## Zn6Sr5 in C2/m, magnesium-on-zinc substitution (site 3 of 3), 1/18 substitution
r2SCAN results
lattice constant a: 4.582 Å
lattice constant b: 31.84 Å
lattice constant c: 4.547 Å
mean distance from the doped site to its 3 nearest neighbours: 2.751 Å
change in volume per atom: 1.420 %

## RuMn2C6N6 in P-31m, neutral nitrogen-on-carbon antisite, 30-site supercell, all Δμ = 0 relative to the elemental phases
HSE06 results
defect formation energy: 1.35 eV